Calculated properties

formula; symmetry; system; theory; result
CaZr₂TeO₈; Cmmm, #65; at 600 kelvin; r2SCAN; "lattice thermal conductivity (a) 6.0 W/(m K); lattice thermal conductivity (b) 4.3 W/(m K); lattice thermal conductivity (c) 5.1 W/(m K)"
BaNbF₇; P2₁/m, #11; -; r2SCAN; "mean phonon frequency (Ba) 99 cm-1; mean phonon frequency (Nb) 292 cm-1; mean phonon frequency (F) 303 cm-1"